Calculated properties

| crystal | symmetry | method | density [g/cm³] | cohesive energy [eV/atom] | states at Fermi level [per eV per atom] |
|---|---|---|---|---|---|
| Zr2NiRh5B2 | I4/mmm | DFT (r2SCAN) | 9.49 | 6.25 | 0.597 |